Simulation summary

Q: What does r²SCAN give for an O atom (bonded to 2 In and 1 Ga; 2.77 Å from the defect) at an O vacancy holding two H (charge 0; as two H on metals; the missing O was bonded to 1 In and 3 Ga; nearest metals Ga at 2.1 Å, Ga at 2.1 Å, In at 2.3 Å, Ga at 2.8 Å and In at 3.5 Å) in amorphous In-Ga-O with In:Ga = 1:5 (remark: not checked against measurements; a learned potential made the glass; with the core hole its sign may differ)?
A: The initial-state O 1s binding energy relative to the average for oxygen in the defect-free film is -0.31 eV and the change in the atom's initial-state O 1s binding energy on introducing the defect is 0.03 eV.

Task: estimate the ωB97M-V//ωB97X-D3(BJ) result for the gas-phase dissociative ionization e⁻ + Hhfac → CF3C(O)CHC(CF2)OH⁺ + F + 2 e⁻ (parent molecule: hexafluoroacetylacetone (enol)).
Answer: thermodynamic threshold (T = 0 K) 13.35 eV